| compound | space group | method | remark | ΔE_mix vs. P312 RbPbSbCl6 and P312 RbPbSbBr6 [meV atom⁻¹] |
|---|---|---|---|---|
| RbPbSbBr5Cl | P1, #1 | revTPSS | doubtful: it includes the strain energy of another functional's geometry | 2.561 |